First-principles data

Crystal, Space group, Functional, Calculated density [g cm⁻³], Cohesive energy (E_coh) [eV per atom]
ZnLi₂O₂, I2₁2₁2₁, DFT (r2SCAN), 3.78, 3.88